monoclinic hafnium dioxide (space group P21/c), H-H pair (H_i–H_i), net spin 1 μB at charge +1 and 0 μB at charge 0, in a metastable form at charge +1; DFT-r2SCAN (remark: one charge is never the lowest (negative U)); generalized coordinate change ΔQ, charge states +1/0 4.08 amu^½ Å; largest atomic displacement between the +1 and 0 charge states 0.78 Å